Computed values

| Compound | Case | Theory | Remark | Result |
|---|---|---|---|---|
| otherwise chlorine-terminated Si(001) 2x1 surface | reaction Cl* + H* → HCl(g) (recombinative desorption) at the two atoms of one dimer (Ge-Cl and Ge-H), lateral cell area of 2.36 nm² | RPBE//r2SCAN+rVV10 | not checked against measurements | overall reaction energy, products separated 1.35 eV; reaction energy, final state = products on the surface before desorption 1.32 eV; desorption energy of the volatile product 0.03 eV |
| F-covered Ru(0001) (8.9 F atoms per nm² on the terrace) | etch step *RuF4 + *F → RuF5(g) (the Ru is an adatom, and takes F from the terrace), A = 1.01 nm² per surface cell | RPBE//r2SCAN+rVV10 | not checked against measurements; the open-shell product is less sure | ΔE_rxn including desorption of the products 0.84 eV; energy to desorb the gaseous product 1.17 eV |
| SiOCH, modeled as methylated amorphous SiO₂ with 2.8 Si-CH₃ and 1.4 OH per nm² | reaction O-H* + SiMe(NMe2)3 → O-SiMe(NMe2)2* + HNMe2 (SiMe(NMe2)3 = tris(dimethylamino)(methyl)silane), slab cell with a surface area of 1.45 nm² | HSE06-D3(BJ)//r2SCAN+rVV10 | not checked against measurements; one patch of a glass that a learned potential made; the slab may have a lower form | ΔE, separated reactants → adsorbed products -1.63 eV; energy of the separated products relative to the separated reactants -1.25 eV; ΔE_des (gaseous product) 0.38 eV |
| Si₂₇C₁₈O₄₅H₅₄ model of organosilicate glass (SiCOH) with a methyl-to-silicon ratio of 2:3 | reaction Si-CH3 + HF → Si-F + CH4 of one molecule with one Si-CH3 bond, attack on Si bonded to 3 O and 1 C, cleaving one 1.83 Å bond to C that carries 3 H and 1 Si, at 110°, 111° and 113° to that bond, site chosen for low TS energy | r2SCAN+rVV10 | this method missed its lab check on reaction energies; the glass is a bond-switching model | energy of reaction (referenced to the free gas and pristine glass, with the byproduct desorbed to the gas phase, negative when favorable) -1.56 eV |
| Br-covered Pt(111) (0.9 Br atoms per nm² on the terrace) | etch step *Pt + *Br → PtBr(g) (the Pt is an adatom, and takes Br from the terrace), A = 1.07 nm² per surface cell | RPBE//r2SCAN+rVV10 | not checked against measurements; another form of the site takes a further ligand with no barrier; its electronic state is in doubt; the open-shell product is less sure | ΔE_rxn including desorption of the products 2.52 eV |
| the reaction Ni(acac)* → Ni* + acac* on Al/Ni-terminated NiAl(110) precovered with 6.4 O per nm² | 0.94 nm² cell, acac: acetylacetonate | rev-vdW-DF2 | this method puts whole depositions too far uphill; the surface itself rearranges; the search may have missed a lower arrangement of the layer | ΔE_rxn (species adsorbed separately) 0.28 eV |
| amorphous Y2O3 | reaction Y-O + HF → Y-F + H-O of one molecule with one Y-O bond, at one 2.18 Å bond picked for a low product, with the attacked Y bonded to 6 O, and the leaving O to 3 Y at angles of 98° and 110° to the bond | PBE0-D3(BJ) on r2SCAN+rVV10 geometries | the same calculation in r2SCAN+rVV10 missed its lab check on reaction energies; a learned potential made the glass; other bonds change too; the search is unsure in glasses with a metal; the molecule falls apart with no barrier; the attacked bond doesn't fully break | reaction energy relative to the gas-phase molecule and the pristine glass (negative = exothermic) -2.42 eV |
| *CHC(C)CHCHC → *CHCHC + *CHCC on the Si-terminated (111) facet of NiSi₂ | - | r2SCAN+rVV10//rev-vdW-DF2 | not checked against measurements; the surface itself rearranges | ΔE_rxn (species adsorbed separately) 0.50 eV |
| Si(100)(2×1)-F, one F atop each dimer atom | etch step (*Si)SiF3 + *Si-F → *Si + *Si + SiF4(g) (SiF4 leaving, with a neighbour's F; once the site has reacted with 2 F2), A = 1.18 nm² per surface cell | r2SCAN+rVV10 | this method missed its lab check on desorption | ΔE_rxn including desorption of the products 0.92 eV; energy to desorb the gaseous product 0.43 eV |
| cleavage of hydrogen from surface-bound CH₃CHCH, with CH₃CCH and H both staying adsorbed, on θ-CuAl₂(001) terminated by aluminum | - | r2SCAN+rVV10//rev-vdW-DF2 | not checked against measurements | ΔE_rxn (species adsorbed separately) 0.66 eV |
| the reaction Ta((CH3)3CN)(N(CH3)2)(NH)* → Ta((CH3)3CN)(NH)* + N(CH3)2* on N-terminated ε-TaN(10-11) | - | optB88-vdW//rev-vdW-DF2 | this method puts whole depositions too far uphill | ΔE_rxn (species adsorbed separately) 0.27 eV |
| the reaction SiIOC(CH3)(CHC(CH3)(O))* → acac* + SiI* on Co/Si-terminated CoSi(100) | acac: acetylacetonate | rev-vdW-DF2 | not checked against measurements; close to its periodic image, so may depend on the cell's size | ΔE_rxn (species adsorbed separately) 0.27 eV |
| elementary step *HI → *H + *I on the Si-terminated (101̄2) surface of NbSi₂ | - | optB88-vdW//rev-vdW-DF2 | not checked against measurements | ΔE_rxn (species adsorbed separately) -1.74 eV |
| formation of HF* and Al* from AlF* and H* on Ir(111) | - | rev-vdW-DF2 | this method puts whole depositions too far uphill | ΔE_rxn (species adsorbed separately) 2.42 eV |
| bare (110) face of tungsten | reaction SiH3(nBu) → C4H11Si* + H* (by C-H scission; SiH3(nBu) = butylsilane), slab cell with a surface area of 1.13 nm² | r2SCAN+rVV10 | not checked against measurements | ΔE, separated reactants → adsorbed products -3.52 eV |
| decomposition of chemisorbed or physisorbed CH₂NC(CH₃)NCH to surface-bound CHNC(CH₃)NCH and H on Al/Co-terminated CoAl(110) | - | rev-vdW-DF2 | not checked against measurements | ΔE_rxn (species adsorbed separately) -0.34 eV |